{"compound": "scheelite-type holmium orthovanadate", "method": "r²SCAN, of the electrons alone, at long wavelengths", "birefringence": 0.100, "index of refraction": 2.158}
{"compound": "orthorhombic ZnAlSbTe", "space_group": "Pmn2_1", "method": "r²SCANh, of the electrons alone, at long wavelengths", "birefringence": 0.014, "index of refraction": 2.924}
{"compound": "rhombohedral KNa2GdBr6", "space_group": "R3", "method": "HSE06, on the structure from r²SCAN+rVV10, of the electrons alone, at long wavelengths", "birefringence": 0.002, "index of refraction": 1.682}
{"compound": "orthorhombic CaAg2SiSe4", "space_group": "I222", "method": "r²SCANh, of the electrons alone, at long wavelengths", "birefringence": 0.268, "index of refraction": 2.516}
{"compound": "orthorhombic Cd5OS4", "space_group": "Cmc2_1", "method": "r²SCAN, of the electrons alone, at long wavelengths", "birefringence": 0.018, "index of refraction": 2.366}
{"compound": "Gd2WO6", "space_group": "P212121", "method": "HSE06, on the structure from r²SCAN+U, of the electrons alone, at long wavelengths", "birefringence": 0.029, "index of refraction": 2.041}
{"compound": "SrTaF7", "space_group": "P21/m", "method": "r²SCAN0, of the electrons alone, at long wavelengths", "birefringence": 0.022, "index of refraction": 1.504}
{"compound": "CdZn2O3", "space_group": "Cc", "method": "B3LYP, of the electrons alone, at long wavelengths", "birefringence": 0.011, "index of refraction": 2.049}
{"compound": "triclinic Li3V4O12", "space_group": "P1", "method": "HSE06, on the structure from r²SCAN, of the electrons alone, at long wavelengths", "birefringence": 0.407, "index of refraction": 2.273}
{"compound": "trigonal CaAs2O6", "space_group": "P-31m", "experimental value": "refractive index = 1.635 (at 589 nm, greatest principal value)", "method": "r²SCAN, of the electrons alone, at long wavelengths", "birefringence": 0.173, "index of refraction": 1.833}
{"compound": "palmierite-type Ba3Nb2O8", "space_group": "R-3m", "method": "r²SCANh, of the electrons alone, at long wavelengths", "birefringence": 0.030, "index of refraction": 1.858}
{"compound": "Ag2CdSiTe4", "space_group": "I-42m", "method": "r²SCAN, of the electrons alone, at long wavelengths", "birefringence": 0.048, "index of refraction": 3.059}
{"compound": "tetragonal Zn2HfO4", "space_group": "P4_122", "method": "r²SCAN0, of the electrons alone, at long wavelengths", "birefringence": 0.000, "index of refraction": 1.922}
{"compound": "rhombohedral Sc2Zr5O13", "space_group": "R3", "method": "r²SCAN, of the electrons alone, at long wavelengths", "birefringence": 0.009, "index of refraction": 2.208}
{"compound": "pyrite-type SiN2", "method": "r²SCAN, of the electrons alone, at long wavelengths", "birefringence": 0.000, "index of refraction": 2.281}
{"compound": "monoclinic Ag2CdSiTeSe3", "space_group": "Cm", "method": "r²SCANh, of the electrons alone, at long wavelengths", "birefringence": 0.074, "index of refraction": 2.649}
{"compound": "orthorhombic BiMg2O2(PO4)", "space_group": "Pnma", "method": "r²SCAN, of the electrons alone, at long wavelengths", "birefringence": 0.132, "index of refraction": 1.820}
{"compound": "Sr2Ti6O11N2", "space_group": "Cm", "method": "r²SCANh, of the electrons alone, at long wavelengths", "birefringence": 0.326, "index of refraction": 2.305}
{"compound": "tetragonal AgHg2AlS4", "space_group": "I-42m", "method": "HSE06, of the electrons alone, at long wavelengths", "birefringence": 0.041, "index of refraction": 2.486}
{"compound": "triclinic Y4Zr3O12", "space_group": "P-1", "method": "r²SCAN0, of the electrons alone, at long wavelengths", "birefringence": 0.046, "index of refraction": 1.949}
{"compound": "Bi2O2(SO3)", "space_group": "P1", "method": "r²SCANh, of the electrons alone, at long wavelengths", "birefringence": 0.154, "index of refraction": 2.197}
{"compound": "rhombohedral SnGe7Te8", "space_group": "R3m", "method": "r²SCAN, of the electrons alone, at long wavelengths", "birefringence": 0.631, "index of refraction": 6.036}
{"compound": "monoclinic CdS2O3·2H2O", "space_group": "P2_1/c", "method": "r²SCAN, of the electrons alone, at long wavelengths", "birefringence": 0.125, "index of refraction": 1.736}
{"compound": "kesterite Ag2ZnGeS4", "space_group": "I-4", "method": "r²SCAN, of the electrons alone, at long wavelengths", "birefringence": 0.055, "index of refraction": 2.546}
{"compound": "rhombohedral InCr3Tc2Se8", "space_group": "R-3m", "method": "PBEsol+U, of the electrons alone, at long wavelengths", "birefringence": 0.201, "index of refraction": 4.774}
{"compound": "tetragonal ZrSn2O6", "space_group": "P4_2/mnm", "method": "r²SCAN, of the electrons alone, at long wavelengths", "birefringence": 0.118, "index of refraction": 2.062}
{"compound": "CaCuGe2O6", "space_group": "C2/c", "method": "HSE06, on the structure from r²SCAN+U, of the electrons alone, at long wavelengths", "birefringence": 0.075, "index of refraction": 1.851}
{"compound": "Zn2TaN3", "space_group": "Cmc21", "method": "HSE06, of the electrons alone, at long wavelengths", "birefringence": 0.057, "index of refraction": 2.416}
{"compound": "montroydite (mercuric oxide)", "experimental value": "size of the birefringence = 0.28 (montroydite, at 671 nm, greatest minus least index, Li light), refractive index = 2.37 (yellow)", "method": "r²SCANh, of the electrons alone, at long wavelengths", "birefringence": 0.447, "index of refraction": 2.240}
{"compound": "lithiophilite (lithium manganese phosphate)", "experimental value": "size of the birefringence = 0.01 (lithiophilite, single crystal, at 589 nm), refractive index = 1.669 (lithiophilite, olivine type, at 589 nm, least principal value, natural mineral)", "method": "HSE06, on the structure from r²SCAN+U, of the electrons alone, at long wavelengths", "birefringence": 0.014, "index of refraction": 1.671}
{"compound": "orthorhombic ScSbTe3", "space_group": "Pnma", "method": "r²SCAN, of the electrons alone, at long wavelengths", "birefringence": 0.351, "index of refraction": 3.582}
{"compound": "rhombohedral In7Te10", "space_group": "R32", "method": "r²SCAN, of the electrons alone, at long wavelengths", "birefringence": 0.111, "index of refraction": 2.902}